First-principles data

When rhombohedral Be2Zn3S2Se3 in R3m, No. 160 is calculated with DFT-r2SCAN, the formation energy is -0.91 eV/atom.
When rhombohedral Ba2AgSi in R3m, No. 160 is calculated with DFT-PBEsol (remark: doubtful), the resistivity from phonons at 300 K (in the basal plane) is 40.08 μΩ cm, the resistivity from phonons at 300 K (along c) is 149.5 μΩ cm, the electron-phonon coupling constant λ is 0.186 and the electrons' mean free path at 300 K is 9.167 nm.
When hexagonal HfTiCu4Al2 in P-6m2, No. 187 is calculated with DFT-PBEsol, the formation energy is -0.31 eV/atom.
When orthorhombic TiSi3O8 in Pmmm, No. 47 is calculated with DFT-r2SCAN (remark: without LO-TO splitting), the highest zone-center phonon is 946 cm-1.
We ran DFT (LDA) on trigonal BaIrSiO6 in P312, No. 149 and found that its calculated band gap is 0.00 eV.
We ran vdW-DF-cx on MgSn2 in R32 and found that its volume is 24.9 Å³/atom.
When monoclinic AlGaP2O8 in C2, No. 5 is calculated with DFT-HSE06, the lowest optical phonon at the zone centre (negative if imaginary) is 41.88 cm⁻¹.
When orthorhombic ZrTaAl in Imma, No. 74 is calculated with DFT-HSE06, the calculated band gap is 0.00 eV.
When tetragonal Y4PdZn in P4/mmm, No. 123 is calculated with DFT-r2SCAN, the volume is 26.2 Å³/atom.
We ran DFT-PBEsol on tetragonal Hf2MoAu in P4/mmm, No. 123 and found that its bulk modulus is 165 GPa.
When rhombohedral Sn2ZrSe6 in R-3, No. 148 is calculated with rVV10, the formation energy is -0.57 eV/atom.
We ran DFT-PBEsol on Al5P2As3 in Cm (at 6 GPa) and found that its lowest optical phonon at the zone centre (negative if imaginary) is 75.06 cm⁻¹.
We ran DFT-r2SCAN on tetragonal Sr2K2NiO2S2 in I4/mmm, No. 139 and found that its density is 3.796 g/cm³, its mean distance to the nearest neighbour is 2.586 Å, its lattice constant a is 4.148 Å, its lattice constant c is 20.76 Å and its mean distance from the S site to its 9 nearest neighbours is 3.126 Å.
We ran DFT-r2SCAN on tetragonal SnSi6C in P-42m, No. 111 (biaxial ε_∥ = +1.2%, (001) plane) and found that its energy relative to the unstrained cell is 2.929 meV/atom and its mean in-plane stress, positive in tension is 1.962 GPa.
When hexagonal Mo4GeC2Sb in P-6m2, No. 187 (at the lattice parameters of Nb4GeC2Sb) is calculated with vdW-DF-cx, the density of states within about 0.2 eV of the Fermi level is 0.681 states/eV per atom.
We ran LMBJ on cubic LiRbTe in F-43m, No. 216 and found that its electron effective mass is 0.37 m_e.